Within HSE06 on r2SCAN geometries, an O atom (bonded to 4 Zn; 3.11 Å from the defect) at an O vacancy with one H 2.6 Å away (charge +1; as H on metal; the missing O was bonded to 1 In and 3 Zn; the metals nearest to the vacant site are Zn at 2.4 Å, Zn at 2.6 Å, Zn at 2.7 Å, In at 2.9 Å and Zn at 3.1 Å) in a-In-Zn-O (cation ratio In:Zn = 1:5) (remark: such values missed their lab check; a learned potential made the glass; includes a lasting rearrangement of the glass) is found to have an electric quadrupole coupling constant C_Q of the O-17 nucleus of -2.57 MHz.

Within DD-RSH-CAM, W on Cd's site in Mg3CdTe4 [P-43m] (an ordered alloy) (remark: spin-orbit coupling matters here, and is left out; less sure for a partly filled d or f shell) is found to have an ε(2+/1+) − Ev of 0.96 eV, an Ec − ε(2+/1+) of 2.39 eV, an ε(1+/0) − Ev of 1.60 eV, an Ec − ε(1+/0) of 1.76 eV, an ε(0/1−) − Ev of 2.84 eV and an Ec − ε(0/1−) of 0.52 eV.

The reaction O-Zr(C5H5)(NMe2)2* + H2O → O-Zr(C5H5)(NMe2)(OH)* + HNMe2 (co-reactant's ligand exchange; following O-H* + ZrCp(NMe2)3 → O-Zr(C5H5)(NMe2)2* + HNMe2; the grafted Zr is bonded to two O and one OH of the surface) on monoclinic HfO₂(001) hydroxylated to 7.6 bridging OH/nm² (1.06 nm² cell) was studied in transition-state theory on RPBE//r2SCAN+rVV10 (remark: r2SCAN+rVV10 missed its lab check on barriers; a higher saddle may lie on the way; the barrier may be largely the molecule's release from another site), where its common logarithm of the reaction rate in s⁻¹ per open site under 1 Torr of reactant gas at 100 °C equals -7.7, its common logarithm of the reaction rate in s⁻¹ per open site under 1 Torr of reactant gas at 200 °C equals -5.7, its common logarithm of the reaction rate in s⁻¹ per open site under 1 Torr of reactant gas at 300 °C equals -4.3 and its common logarithm of the reaction rate in s⁻¹ per open site under 1 Torr of reactant gas at 400 °C equals -3.3.

Within r2SCAN+rVV10, an isolated Ta adatom on Ru(0001) under 1.5% biaxial compressive strain is found to have a minimum adatom–Ru distance at the TS of the lowest-barrier hop of 2.31 Å, a transition-state height above the clean surface's topmost atom, for the lowest-barrier hop of 1.84 Å, a Bader charge at the transition state for the most favourable hop of 0.86 e and a magnitude of the adatom's Hirshfeld magnetic moment (spin only) at the easiest hop's transition state of 0.00 μB.

A Si dangling bond (backed by three Si, a centre of the Pb family) near the interface of SiO₂ on (001)-oriented Si (0.9 Å into the Si from interface 1, total charge 0, reaction: Si-H + H2O → Si-OH + H2) was studied in HSE06 (remark: one path at one site in one model; not checked against measurements), where its energy of the transition state with respect to a lone neutral passivated site and a free H₂O molecule equals 1.73 eV and its ΔE of the final state (reference: passivated site alone at q = 0 and free H₂O) equals -0.22 eV.

Within HSE06, the nitrogen vacancy with added hydrogen near the interface between Si₃N₄ and (001) silicon (2.1 Å into the amorphous Si3N4 from interface 1) (remark: one site in one model; one charge is only metastable; includes a wider rearrangement of the stack; its rebonding leaves an atom further out short of a bond; the defect moves or rebonds away from this site; its depth differs with its charge; this method missed its lab check) is found to have a defect level (-1/-2) above EV of silicon of 1.51 eV.

Within r2SCAN, Ta diffusion along the coincidence interface of Mo(001) with TiN(001) (matched at 8:9 surface cells, rotated by 45°, TiN strained by -0.7% and -0.7%) (remark: this method missed its lab check; an idealized interface) is found to have an Arrhenius activation energy for diffusion along [010], including any point-defect formation term of 2.76 eV and an Arrhenius activation energy for diffusion along [1̄00], including any point-defect formation term of 2.76 eV.

Within PBEsol, P_Si at the coincidence-site interface between C54 TiSi₂(001) and TiN(111) terminated by Ti (one solute atom per 1.38 nm², matched at 7:19 surface cells, rotated by 4.2°, TiN strained by -3.1% and -3.6%, with a the shortest axis and c the longest) (remark: not checked against measurements; an idealized interface, with no sites tried inside the TiN; the host has moments that may be an artifact; the interface was relaxed in a higher electronic state) is found to have an energy change on moving the solute from a substitutional site in bulk TiSi₂ to the most stable segregation site of -0.53 eV.

Within rev-vdW-DF2, HCO on acac-precovered Rh(111) (1.9 acac/nm²) (1.57 nm² cell, acac: acetylacetonate) (remark: this method missed its lab check on clean surfaces) is found to have a formation energy taking CH₄(g), H₂O(g) and H₂(g) as reference states of 1.26 eV.

an MFM capacitor at 0 V (ferroelectric: Pca21 Hf₀.₅Zr₀.₅O₂ (111), both electrodes: Ir (111)) (6 cation planes thick, ordered alloy, fcc Ir strained to fit the film, abrupt single-domain model, polarization counted from cubic fluorite, with 1/2 F added for each outermost cation at its top interface) was studied in r2SCAN+rVV10 (remark: not checked against measurements), where its ΦBn(P↑) − ΦBn(P↓), averaged over both interfaces equals 0.01 eV, its energy difference between the two polarisation directions (upward minus downward) equals -0.52 J/m^2 and its first-order estimate of the voltage applied to the top electrode for equal stability of both polarities equals 0.75 V.

Within rev-vdW-DF2, subsurface interstitial N under the Cu(100) surface (the most weakly bound atom of an adsorbed layer of 5.1 N atoms/nm² (3 per cell), with the others left on the surface, most stable site 2.15 to 4.3 Å deep) is found to have a smallest of the three nitrogen vibration frequencies in the rigid-lattice approximation of 497 cm⁻¹, a vibrational wavenumber of N in the frozen host (intermediate mode of three) of 515 cm⁻¹ and a N vibrational frequency (highest of three modes, frozen lattice) of 527 cm⁻¹.

Within r2SCAN+rVV10, HCOOH on fluorinated β-Ga₂O₃(010) (2.9 terminal F and 8.7 bridging F per nm²) (coverage 0.73 per nm², intact) (remark: the surface is metastable, as it has a lower form) is found to have a length of the shortest adsorbate-to-surface O-Ga bond of 2.00 Å, a smallest H-acceptor separation among adsorbate-donated O-H···F hydrogen bonds of 1.62 Å, a largest C-O bond length change upon adsorption of -0.057 Å, a largest O-H bond length change upon adsorption of 0.029 Å and a largest C-H bond length change upon adsorption of -0.005 Å.

The (V_Zr–P_Si) defect complex in zircon-type ZrSiO₄ (charge 0, spin 1/2, about C1 symmetry, nucleus: Zr with 8 O at 1.97 to 2.38 Å, 2.38 Å from the atom with the most spin) was studied in HSE06 (remark: this charge is never the stable one; the isotropic part is numerically unsure by about 3 MHz; the isotropic part lacks core polarization), where its zirconium-91 principal hyperfine coupling (smallest in magnitude) equals 6.95 MHz, its A(⁹¹Zr) principal value (middle in magnitude) equals 7.27 MHz and its ⁹¹Zr hyperfine interaction tensor eigenvalue of greatest magnitude equals 8.06 MHz.

Within r2SCAN on r2SCAN+rVV10 geometries, a surface Si atom (bonded to F and 3 O, and to N of the adsorbate; 1.2 Å below the adsorbate-free surface's top heavy atom) beside intact adsorbed SiMe2(NMe2)2 on α-cristobalite SiO2(101) with 4.9 F per nm² (coverage 0.61 per nm²) is found to have an initial-state Bader charge of Si (no core hole) of 3.23 e and a Bader charge of Si with the core hole (hole charge included) of 3.35 e.

Within HSE06 on r2SCAN geometries, an O atom (bonded to 1 In and 2 Ga; 3.89 Å from the defect) at an O vacancy holding one H (charge -1; as H on metal; the missing O was bonded to 1 In, 1 Ga and 1 Zn; nearest metals Ga at 1.5 Å, In at 1.9 Å, Zn at 2.4 Å, Ga at 3.4 Å and Ga at 3.6 Å) in amorphous multicomponent oxide with In, Ga and Zn cations in a mole ratio of 2:1:1 (remark: such values missed their lab check; a learned potential made the glass; it may ionize in a larger cell; metals trap two of the electrons, and in HSE06 such forms are almost never as stable as charge +1) is found to have an electric quadrupole coupling constant C_Q of the O-17 nucleus of 5.39 MHz.

Within HSE06 ΔSCF on r2SCAN geometries, O on P's site next to interstitial H in zinc-blende GaP [F-43m] (charge 0, atom: P with 4 Ga at 2.33 to 2.35 Å, 3.1 Å from the defect) (remark: such values missed their lab check, which had only other elements; one k-point can split like atoms by about 0.3 eV) is found to have a P 2p binding energy shift with respect to the pristine bulk of -0.14 eV.

the Si–N bond-breaking reaction between HF₂⁻ and a cluster mimicking silicon nitride (SiF₃-N(SiH₃)₂) under aqueous conditions (no further explicit waters, etchant at 1 mol/L, associative path) was studied in r2SCAN-D4/SMD//B3LYP-D4 (remark: this method missed its lab check; with so few waters the separated reactants lie too high, so the etchant seems too reactive), where its G_rel of the reactant complex (RC) at 25 °C, with the infinitely separated reactants set to zero equals 23.9 kJ mol⁻¹, its ΔG for forming the first intermediate, an adduct, from the separate reactants at 25 °C equals -34.0 kJ mol⁻¹, its Gibbs free energy of TS2 (Si–F bond formation with H transfer) relative to the separated reactants at 25 °C equals 9.7 kJ mol⁻¹, its ΔG(IM2) relative to isolated reactants (adduct, T = 25 °C) equals -82.8 kJ mol⁻¹, its free energy at 25 °C of the third activated complex (cleavage of the Si-N bond) with the separated reactants taken as zero equals -74.4 kJ mol⁻¹ and its G(product complex) − G(separated reactants) at 25 °C equals -86.9 kJ mol⁻¹.

A gain peak (mostly the Si-H stretch of SiH3 bonded to C) in the infrared difference spectrum (after less before, reacting groups only, field normal to the surface, 20 cm-1 line width) of the step Si2H6(g) → SiH3* + SiH3* (at the two atoms of one dimer (bare Si and bare C)) on otherwise H-covered Si(001)-2×1 (2.4 nm² cell) was studied in r2SCAN+rVV10 (remark: the product may have lower forms), where its band position (harmonic approximation) equals 2212 cm⁻¹.

Within r2SCAN-D4//ωB97X-D3(BJ), the gas-phase dissociative ionization e⁻ + Zr(GeH3)(NMe2)3 → Zr(NMe2)3 + GeH3⁺ + 2 e⁻ (remark: not checked against measurements) is found to have a thermochemical threshold Eth(0 K) of 10.95 eV.

Hf₀.₂₅Zr₀.₇₅O₂:Sr (Pca2₁, 6.25% cation-site substitution, 3.12% of O sites vacant for charge balance) (stress-free, one quasi-random Zr23Hf7Sr2O62 cell) was studied in r2SCAN+rVV10, where its mean net Bader charge of Sr equals 1.60 e, its mean net Bader charge of Zr equals 2.68 e, its mean net Bader charge of Hf equals 2.72 e and its mean net Bader charge of O equals -1.35 e.

Si–O bond scission of Si(CH₃)₂–O by aqueous HF in cyclic Si(CH₃)₂O(SiH₂O) (cluster model for a low-dielectric-constant organosilicate) (3 further explicit waters, etchant at 1 mol/L, associative path) was studied in ωB97M-V/C-PCM//B3LYP-D4 (remark: this method missed its lab check; a structure keeps a stray imaginary mode), where its ΔG_TS1 referenced to the separate reactants (Si–F bond making and H transfer, T = 25 °C) equals 41.1 kJ mol⁻¹, its G(adduct intermediate) − G(separated reactants) at 25 °C equals 37.3 kJ mol⁻¹ and its relative free energy of TS2 at 25 °C (Si-O cleavage, separated reactants taken as zero) equals 48.7 kJ mol⁻¹.

Within r2SCAN+rVV10//rev-vdW-DF2, the reaction TiCpCl3* → TiCpCl2* + Cl* on Si/Ti-terminated C54-TiSi2(131) (axes a < b < c) (remark: this method puts whole depositions too far uphill) is found to have a ΔrE for separately adsorbed species of -1.58 eV.

A Ga atom (with a share of the trapped electrons; neighbours O at 1.84, 1.84 and 1.87 Å; nearest metal Ga at 2.40 Å; 1.68 Å from the defect) at an O vacancy (charge 0; the missing O was bonded to 2 Ga and 1 Zn; nearest metals Ga at 1.6 Å, Ga at 1.7 Å, Zn at 2.6 Å, Ga at 3.0 Å and Ga at 3.3 Å) in a-Ga-Zn-O (cation ratio Ga:Zn = 5:1) was studied in LAK ΔSCF on r2SCAN geometries (remark: not checked against measurements; a learned potential made the glass), where its Ga 2p core-level binding energy shift relative to the Ga average in the defect-free film equals -0.71 eV.

Within DD-RSH-CAM, Fe_C in Si₂CN₄ [Aea2] is found to have a nearest-neighbour Fe–N distance, charge state +2 of 1.76 Å, a magnitude of the Fe displacement from its lattice site for defect charge +2 of 1.26 Å, a nearest-neighbour Fe–N distance, charge state +1 of 1.77 Å, a magnitude of the Fe displacement from its lattice site for defect charge +1 of 1.10 Å, a nearest-neighbour Fe–N distance, charge state 0 of 1.72 Å and a magnitude of the Fe displacement from its lattice site for defect charge 0 of 1.07 Å.

Cd_Au in Au [Fm3̄m] was studied in r2SCAN (remark: not checked against measurements), where its Cd defect formation energy (reference: elemental bulk Cd) equals -0.59 eV.

Within HSE06 on r2SCAN+rVV10 geometries, Hf₀.₅Zr₀.₅O₂ in the tetragonal P42/nmc phase with 3.12% aluminum and 3.12% phosphorus substitution on the cation sublattice (stress-free, one quasi-random Hf15Zr15AlPO64 cell) (remark: the same calculation in r2SCAN+rVV10 missed its lab check; the tetragonal cell is distorted, and is tetragonal only on average) is found to have an energy referenced to the polar Pca21 structure of -24.7 meV per formula unit.

A vacancy of Al next to interstitial H in theta-Al2O3 [C2/m] (charge -1, spin 1/2, on the Al site with 4 O at a mean 1.77 Å, about Cs symmetry, nucleus: Al with 4 O at 1.75 to 1.80 Å, 4.32 Å from the atom with the most spin, mean of 2 alike) was studied in HSE06 (remark: the isotropic part lacks core polarization), where its principal ²⁷Al hyperfine coupling of smallest magnitude equals 0.25 MHz, its intermediate-magnitude principal value of the ²⁷Al hyperfine tensor equals 0.31 MHz and its principal ²⁷Al hyperfine coupling of largest magnitude equals 1.28 MHz.

Within r2SCAN molecular dynamics, the recoil ejection of ZnF from the surface of bare wurtzite ZnO(101̄0) after O → 2 F substitution at 4.5 nm⁻² (kick along the outward normal to the group ZnF as a whole with ligands that it shared with its neighbours, which has 1 Zn-O, 4 Zn-F and 1 F-Zn bonds to the surface and whose Zn lies 0.88 Å below the highest atom, 1.34 nm² cell at 0 K, one trajectory after a recoil of 7.219 eV, the departing fragment being the kicked atoms with any ligands that hung on them, less any that have broken away) (remark: may be off, as the trajectory didn't conserve energy well) is found to have a rise of the leaving fragment at t = 14.16 fs of 0.56 Å, a rise of the leaving fragment at t = 27.95 fs of 1.07 Å, a rise of the leaving fragment at t = 42.36 fs of 1.56 Å, a rise of the leaving fragment at t = 58.47 fs of 2.04 Å, a rise of the leaving fragment at t = 79.42 fs of 2.56 Å and a rise of the leaving fragment at t = 100.42 fs of 3.01 Å.

a near-interface C dangling bond backed by three Si, Al₂O₃ on 4H-SiC(0001) (0.9 Å into the 4H-SiC from interface 2, the C face, (000-1), of 4H-SiC against Al2O3, total charge 0, reaction: C• + H2 → C-H + H) was studied in HISS (remark: one path at one site in one model; the same calculation in HSE06 missed its lab check), where its reaction energy from isolated reactants to isolated products equals 0.22 eV.

An O atom (bonded to 2 Ga and 1 Zn; 2.99 Å from the defect) at an O vacancy holding one H (charge +1; as H on metal; the missing O was bonded to 2 Ga and 1 Zn; nearest metals Ga at 1.7 Å, Zn at 3.0 Å, Ga at 3.0 Å, Ga at 3.2 Å and Ga at 3.5 Å) in a-Ga-Zn-O (cation ratio Ga:Zn = 2:1) was studied in HSE06 on r2SCAN geometries (remark: such values missed their lab check; a learned potential made the glass; includes a lasting rearrangement of the glass), where its electric quadrupole coupling constant C_Q of the O-17 nucleus equals 6.10 MHz.

An O atom (in C6H14O3V; bonded to C and V; accepting an H bond from N; one of 2 alike) of the adsorbed product of the step N-H* + VO(OiPr)3 → N-VO(OiPr)2* + iPrOH on β-Si₃N₄(0001) slab terminated by 6.0 NH₂ and 6.0 NH per square nanometer of surface (coverage 0.67 per nm²) was studied in r2SCAN on r2SCAN+rVV10 geometries (remark: the product may have lower forms), where its initial-state Bader charge of O (no core hole) equals -1.12 e, its Bader charge of O with the core hole (hole charge included) equals -0.69 e and its extra electrons in the adsorbate's Bader volumes with the core hole relative to the ground state (overestimate of charge transfer) equals 0.24.

Na_Ga in zinc-blende GaAs [F4̄3m] (in its lowest form at each charge) was studied in HSE06, where its minimum principal component of the elastic dipole tensor, charge state -1, Fermi level at the valence band maximum (positive for expansion) equals 4.4 eV, its middle of the three eigenvalues of the elastic dipole P, charge state q = -1, Fermi level pinned at the VBM, P > 0 for expansion equals 6.8 eV and its P1 in the -1 charge state for EF = Ev (elastic dipole principal values ordered P1 ≥ P2 ≥ P3, positive for dilatation of the crystal) equals 6.8 eV.